r2SCAN meta-GGA run on CuMg14AlO16 (space group Pmmm) finished: shear modulus = 122 GPa, modulus of elasticity in tension = 296 GPa
r2SCAN+rVV10 run on Sn3GeTe4 (space group Pm-3m, cubic) finished: shear modulus = 34 GPa, modulus of elasticity in tension = 83 GPa
r2SCAN meta-GGA run on half-Heusler LuPtBi finished: shear modulus = 47 GPa, modulus of elasticity in tension = 122 GPa
r2SCAN+rVV10 run on C3AsN3F8 (space group C2/c, monoclinic) finished: shear modulus = 6 GPa, modulus of elasticity in tension = 15 GPa
r2SCAN meta-GGA run on Y3TlN (space group Pm-3m, cubic) finished: shear modulus = 68 GPa, modulus of elasticity in tension = 164 GPa
r2SCAN meta-GGA run on FeCo3 (space group Pm-3m, cubic) finished: shear modulus = 68 GPa, modulus of elasticity in tension = 182 GPa
r2SCAN meta-GGA run on ErTi2Fe9 (space group R-3m, rhombohedral) finished: shear modulus = 86 GPa, modulus of elasticity in tension = 216 GPa
r2SCAN+rVV10 run on Sc2OsZn (space group Fm-3m, cubic) finished: shear modulus = 53 GPa, modulus of elasticity in tension = 140 GPa
r2SCAN meta-GGA run on Zr2Ru (space group P4/mmm) finished: shear modulus = 69 GPa, modulus of elasticity in tension = 178 GPa
r2SCAN+rVV10 run on Hf2Se (space group P63/mmc, hexagonal) finished: shear modulus = 76 GPa, modulus of elasticity in tension = 191 GPa
r2SCAN meta-GGA run on CaGe3O4 (space group P-62c, hexagonal) finished: shear modulus = 25 GPa, modulus of elasticity in tension = 66 GPa
r2SCAN+rVV10 run on TeSe (space group P3121) finished: shear modulus = 13 GPa, modulus of elasticity in tension = 34 GPa
r2SCAN+rVV10 run on Re3Se7Br7 (space group P31c, trigonal) finished: shear modulus = 9 GPa, modulus of elasticity in tension = 23 GPa
r2SCAN+rVV10 run on Rb2PrCl5 (space group Pnma, orthorhombic) finished: shear modulus = 12 GPa, modulus of elasticity in tension = 30 GPa
r2SCAN meta-GGA run on Co2Be (space group I4/mmm, tetragonal) finished: shear modulus = 94 GPa, modulus of elasticity in tension = 243 GPa
r2SCAN meta-GGA run on Gd2OSe2 (space group Pnma, orthorhombic) finished: shear modulus = 31 GPa, modulus of elasticity in tension = 82 GPa
r2SCAN+rVV10 run on PdSiSe3 (space group C2/m, monoclinic) finished: shear modulus = 13 GPa, modulus of elasticity in tension = 32 GPa
r2SCAN+rVV10 run on LiCaSb (space group Pnma, orthorhombic) finished: shear modulus = 31 GPa, modulus of elasticity in tension = 73 GPa
r2SCAN+rVV10 run on Li3TaO4 (space group P2/c, monoclinic) finished: shear modulus = 67 GPa, modulus of elasticity in tension = 165 GPa
r2SCAN+rVV10 run on OsPtSb6 (space group C2/m, monoclinic) finished: shear modulus = 64 GPa, modulus of elasticity in tension = 161 GPa
r2SCAN meta-GGA run on HfTaPd6 (space group P63/mmc, hexagonal) finished: shear modulus = 92 GPa, modulus of elasticity in tension = 240 GPa
r2SCAN+rVV10 run on Cs6K7 (space group P63/mmc, hexagonal) finished: shear modulus = 1 GPa, modulus of elasticity in tension = 3 GPa
DFT (PBEsol) run on Sc5In6 (space group Immm, orthorhombic) finished: shear modulus = 32 GPa, modulus of elasticity in tension = 84 GPa
r2SCAN+rVV10 run on Ca2LaSnN (space group P4/mmm, tetragonal) finished: shear modulus = 54 GPa, modulus of elasticity in tension = 128 GPa
r2SCAN meta-GGA run on Y3Zr2N4 (space group P-3m1, trigonal) finished: shear modulus = 76 GPa, modulus of elasticity in tension = 194 GPa
r2SCAN+rVV10 run on AgTaWO6 (space group Ima2, orthorhombic) finished: shear modulus = 53 GPa, modulus of elasticity in tension = 138 GPa
r2SCAN meta-GGA run on TaOs3 (space group Pm-3m, cubic) finished: shear modulus = 183 GPa, modulus of elasticity in tension = 468 GPa
r2SCAN meta-GGA run on BaCaNb4N8 (space group P-31m, trigonal) finished: shear modulus = 43 GPa, modulus of elasticity in tension = 113 GPa
r2SCAN meta-GGA run on Hf4AlSi (space group P4/mcc, tetragonal) finished: shear modulus = 85 GPa, modulus of elasticity in tension = 211 GPa
r2SCAN meta-GGA run on Fe11Rh5 (space group P4/mmm) finished: shear modulus = 100 GPa, modulus of elasticity in tension = 258 GPa
r2SCAN+rVV10 run on Sc11Co4In9 (space group Cmmm, orthorhombic) finished: shear modulus = 48 GPa, modulus of elasticity in tension = 122 GPa
r2SCAN+U+rVV10 run on CuGeO3 (space group P21/c) finished: shear modulus = 74 GPa, modulus of elasticity in tension = 197 GPa